At the Boltzmann equation in the hybrid HSE06 level, In4AsP3 (P-43m, #215) (temperature: 300) shows a mean lattice thermal conductivity at 300 K by the Boltzmann equation in HSE06 of 48.48 W/(m K), a lattice thermal conductivity in its worst direction at 300 K by the Boltzmann equation in HSE06 of 48.48 W/(m K), a ratio of the best direction's lattice thermal conductivity to the worst's at 300 K by the Boltzmann equation in HSE06 of 1.00, a mean width of the phonons, as a share of their frequency, at 300 K by the Boltzmann equation in HSE06 of 0.65 % and a share of the lattice thermal conductivity that is tunnelling between modes at 300 K by the Boltzmann equation in HSE06 of 0.35 %.